Simulation summary

PBE+D3(BJ) run on InGa3Se4 (space group P3m1), +1% biaxial strain in the (0001) plane finished: directionally averaged hole effective mass (harmonic mean) = 0.127 m_e, strain energy = 1.472 meV atom⁻¹, avg. in-plane stress (+ = tension) = 0.967 GPa
LDA run on MnZnS2 (space group Cm) (remark: doubtful) finished: directionally averaged hole effective mass (harmonic mean) = 0.907 m_e